orthorhombic SrSn4 (space group Cmcm) by r²SCAN -> shear modulus 16.8 GPa, Young's modulus 44.7 GPa, Poisson ratio 0.33, density 6.44 g/cm³, hydrostatic bulk modulus 44.1 GPa, universal anisotropy index 0.44
tetragonal TiFePd2 (space group P4/mmm) by r²SCAN -> shear modulus 85.4 GPa, Young's modulus 220 GPa, Poisson ratio 0.29, density 9.22 g/cm³, hydrostatic bulk modulus 172 GPa, universal anisotropy index 0.90
trigonal CsW3Cl9 (space group P-3) by r2SCAN+U+rVV10 -> shear modulus 11.1 GPa, Young's modulus 27.4 GPa, Poisson ratio 0.24, density 5.13 g/cm³, hydrostatic bulk modulus 17.3 GPa, universal anisotropy index 0.63
double perovskite LiLa2OsO6 by r²SCAN -> shear modulus 57.3 GPa, Young's modulus 146 GPa, Poisson ratio 0.27, density 7.63 g/cm³, hydrostatic bulk modulus 102 GPa, universal anisotropy index 0.48
monoclinic CoCr2Se3S (space group Cm) by r²SCAN -> shear modulus 43.6 GPa, Young's modulus 108 GPa, Poisson ratio 0.24, density 5.58 g/cm³, hydrostatic bulk modulus 66.6 GPa, universal anisotropy index 0.46
β-AgIO3 by r2SCAN+rVV10 -> shear modulus 15.8 GPa, Young's modulus 42.4 GPa, Poisson ratio 0.34, density 6.24 g/cm³, hydrostatic bulk modulus 41.9 GPa, universal anisotropy index 0.71 [experiment: AgIO3 (orthorhombic, Pca21): density 5.89 g/cm³]
tetragonal Zn2GaPN4 (space group I-4) by r²SCAN -> shear modulus 110 GPa, Young's modulus 279 GPa, Poisson ratio 0.27, density 5.63 g/cm³, hydrostatic bulk modulus 200 GPa, universal anisotropy index 0.79
tetragonal Ta4SeS (space group P4mm) by r2SCAN+rVV10 -> shear modulus 59.8 GPa, Young's modulus 148 GPa, Poisson ratio 0.23, density 12.9 g/cm³, hydrostatic bulk modulus 68.9 GPa, universal anisotropy index 2.2
BaIrSn3 (space group I4mm) by r²SCAN -> shear modulus 35.4 GPa, Young's modulus 91.4 GPa, Poisson ratio 0.29, density 8.54 g/cm³, hydrostatic bulk modulus 73.3 GPa, universal anisotropy index 0.11
Y3PtGa3Ge2 (space group P-62m) by r²SCAN -> shear modulus 36.0 GPa, Young's modulus 95.3 GPa, Poisson ratio 0.32, density 7.59 g/cm³, hydrostatic bulk modulus 89.6 GPa, universal anisotropy index 3.4
tetragonal CaMn2F6 (space group P42/mnm) by r2SCAN+U -> shear modulus 27.5 GPa, Young's modulus 74.5 GPa, Poisson ratio 0.36, density 3.47 g/cm³, hydrostatic bulk modulus 84.9 GPa, universal anisotropy index 2.9
hexagonal YPd2Cu3 (space group P6/mmm) by r²SCAN -> shear modulus 53.0 GPa, Young's modulus 141 GPa, Poisson ratio 0.33, density 8.65 g/cm³, hydrostatic bulk modulus 135 GPa, universal anisotropy index 0.17
tetragonal TiRh4Zn3 (space group P4/mmm) by r²SCAN -> shear modulus 86.1 GPa, Young's modulus 227 GPa, Poisson ratio 0.31, density 10.1 g/cm³, hydrostatic bulk modulus 204 GPa, universal anisotropy index 0.29
beta-CoO2H by r2SCAN+U -> shear modulus 79.9 GPa, Young's modulus 215 GPa, Poisson ratio 0.35, density 5.03 g/cm³, hydrostatic bulk modulus 231 GPa, universal anisotropy index 4.4 [experiment: density 4.931 g/cm³ (heterogenite, calculated from X-ray cell)]
La2Pd3Al2 (space group Cmcm) by r²SCAN -> shear modulus 18.9 GPa, Young's modulus 52.9 GPa, Poisson ratio 0.40, density 7.22 g/cm³, hydrostatic bulk modulus 87.8 GPa, universal anisotropy index 6.8
monoclinic AgTe2S4 (space group C2/m) by r2SCAN+rVV10 -> shear modulus 9.8 GPa, Young's modulus 26.9 GPa, Poisson ratio 0.37, density 4.48 g/cm³, hydrostatic bulk modulus 32.1 GPa, universal anisotropy index 5.4